DFT-HSE06 predicts that the germanium–vacancy complex (Ge<sub>Ga</sub>–Va<sub>Ga</sub>) in monoclinic Ga<sub>2</sub>O<sub>3</sub> (charge 0, spin 1, on the Ga site with 4 O at a mean 1.84 Å and the Ga site with 4 O at a mean 1.84 Å, about C2h symmetry, nucleus: O with 4 Ga at 1.88 to 2.10 Å, 2.74 Å from the atom with the most spin, mean of 4 alike) has a spin-up minus spin-down p occupation in the atom's PAW sphere of 0.021 electrons.

DFT-HSE06 predicts that an arsenic-on-nitrogen substitution in β-Si<sub>3</sub>N<sub>4</sub> (charge -3, spin 1/2, on the N site with 3 Si at a mean 1.74 Å, about C1 symmetry, nucleus: N with 3 Si at 1.70 to 1.82 Å, 4.11 Å from the atom with the most spin) (remark: this charge is never the stable one) has a spin-up minus spin-down p occupation in the atom's PAW sphere of 0.027 electrons.

DFT-HSE06 predicts that the oxygen–oxygen complex (O<sub>i</sub>–O<sub>i</sub>) in monoclinic HfO<sub>2</sub> (charge -1, spin 1/2, about C1 symmetry, nucleus: O with 3 Hf at 2.03 to 2.11 Å and 1 O at 2.27 Å, 2.27 Å from the atom with the most spin) (remark: this charge is never the stable one) has a spin-up minus spin-down p occupation in the atom's PAW sphere of 0.020 electrons.

DFT-HSE06 gives Hf on Si's site next to a vacancy of O in alpha-quartz SiO2 [P3221] (charge +1, spin 1/2, about C1 symmetry, nucleus: O with 2 Si at 1.59 to 1.64 Å, 1.59 Å from the atom with the most spin) (remark: this charge is never the stable one) a spin-up minus spin-down p occupation in the atom's PAW sphere of 0.045 electrons.

DFT-HSE06 gives a copper-on-gallium substitution in hexagonal GaN (charge 0, spin 1, about Cs symmetry, nucleus: N with 3 Ga at 1.95 to 1.96 Å and 1 Cu at 1.99 Å, 1.99 Å from the atom with the most spin, mean of 2 alike) a spin-up minus spin-down p occupation in the atom's PAW sphere of 0.232 electrons.

DFT-HSE06 gives a boron-on-aluminum substitution in wurtzite AlN (charge +1, spin 1/2, about Cs symmetry, nucleus: N with 1 B at 1.53 Å and 3 Al at 1.96 to 1.98 Å, 3.21 Å from the atom with the most spin, mean of 2 alike) a spin-up minus spin-down p occupation in the atom's PAW sphere of 0.011 electrons.

DFT-HSE06 predicts that the silicon–vacancy complex (Si<sub>Al</sub>–Va<sub>O</sub>) in alpha-Al<sub>2</sub>O<sub>3</sub> (charge 0, spin 1/2, about C1 symmetry, nucleus: O with 4 Al at 1.84 to 2.04 Å, 4.18 Å from the atom with the most spin) (remark: this charge is never the stable one) has a spin-up minus spin-down p occupation in the atom's PAW sphere of 0.025 electrons.

DFT-HSE06 predicts that the oxygen–oxygen complex (O<sub>i</sub>–O<sub>i</sub>) in monoclinic HfZrO<sub>4</sub> [Pc] (polar orthorhombic phase, Hf and Zr in alternate (001) planes, charge +1, spin 1/2, about C1 symmetry, nucleus: O with 1 O at 1.43 Å, 2 Hf at 2.08 to 2.15 Å and 1 Zr at 2.74 Å, part of the defect, 3.2 Å from the atom with the most spin) (remark: this charge is never the stable one) has a spin-up minus spin-down p occupation in the atom's PAW sphere of 0.025 electrons.

DFT-HSE06 predicts that a vacant boron site in h-BN [P6<sub>3</sub>/mmc] (at the measured lattice, charge -1, spin 1, about D3h symmetry, nucleus: N with 3 B at 1.44 to 1.47 Å, 2.45 Å from the atom with the most spin, mean of 6 alike) has a spin-up minus spin-down p occupation in the atom's PAW sphere of 0.020 electrons.

DFT-HSE06 predicts that a nitrogen–silicon divacancy (Va<sub>N</sub>–Va<sub>Si</sub>) in sinoite (Si<sub>2</sub>N<sub>2</sub>O) (charge 0, spin 1/2, about C1 symmetry, nucleus: O with 2 Si at 1.62 to 1.63 Å, 2.67 Å from the atom with the most spin) has a spin-up minus spin-down p occupation in the atom's PAW sphere of 0.029 electrons.

DFT-HSE06 predicts that a vacancy of O next to a vacancy of Zn in wurtzite ZnO [P63mc] (charge +2, spin 1, about Cs symmetry, nucleus: O with 3 Zn at 2.00 to 2.01 Å, with the most spin, mean of 2 alike) has a spin-up minus spin-down p occupation in the atom's PAW sphere of 0.674 electrons.

DFT-HSE06 gives an oxygen–zinc divacancy (Va<sub>O</sub>–Va<sub>Zn</sub>) in monoclinic InGaZnO<sub>4</sub> [P2/m] (Ga and Zn ordered in rows, charge +1, spin 1/2, on the O site with 2 Ga and 2 Zn at a mean 1.99 Å, about C1 symmetry, nucleus: O with 3 In at 2.21 to 2.22 Å, with the most spin) a spin-up minus spin-down p occupation in the atom's PAW sphere of 0.664 electrons.

DFT-HSE06 predicts that a nitrogen-on-oxygen substitution in cubic Y<sub>2</sub>O<sub>3</sub> [Ia-3] (charge +3, spin 1, about C1 symmetry, nucleus: O with 4 Y at 2.28 to 2.31 Å, 2.88 Å from the atom with the most spin) (remark: this charge is never the stable one) has a spin-up minus spin-down p occupation in the atom's PAW sphere of 0.027 electrons.

DFT-HSE06 predicts that an iron-on-zirconium substitution in monoclinic ZrO<sub>2</sub> (charge +2, spin 3, about C1 symmetry, nucleus: O with 1 Fe at 1.94 Å and 3 Zr at 2.26 to 2.73 Å, 1.94 Å from the atom with the most spin) has a spin-up minus spin-down p occupation in the atom's PAW sphere of 0.122 electrons.

DFT-HSE06 gives the nitrogen–nitrogen complex (N<sub>O</sub>–N<sub>O</sub>) in bixbyite In<sub>2</sub>O<sub>3</sub> (charge +1, spin 1/2, about C2 symmetry, nucleus: N with 1 N at 1.40 Å and 3 In at 2.22 to 2.30 Å, part of the defect and with the most spin, mean of 2 alike) a spin-up minus spin-down p occupation in the atom's PAW sphere of 0.294 electrons.

DFT-HSE06 predicts that a vacant oxygen site in hafnon (HfSiO<sub>4</sub>) (charge -1, spin 1/2, about Cs symmetry, nucleus: O with 1 Si at 1.62 Å and 2 Hf at 2.10 to 2.24 Å, 2.24 Å from the atom with the most spin, mean of 2 alike) (remark: this charge is never the stable one) has a spin-up minus spin-down p occupation in the atom's PAW sphere of 0.015 electrons.